Compound, Space group, Theory, Mean atomic volume [Å³ per atom]
CoRuCu10, Pm, PET-OMat-S (machine-learned potential), 12.0